DFT results

When a neutral Ar interstitial in Cs2SrCdAs2 (P-4m2) (48-atom cell) is calculated with PBE0, the theoretical max. energy gap near EF is 1.932 eV and the theoretical highest occupied to lowest unoccupied eigenvalue gap is 1.932 eV.
We ran AK13 on rhombohedral bismuth selenide and found that its theoretical max. energy gap near EF is 1.232 eV and its theoretical highest occupied to lowest unoccupied eigenvalue gap is 1.232 eV. When it is measured, the band gap is 0.27 eV (tetradymite, 298 K).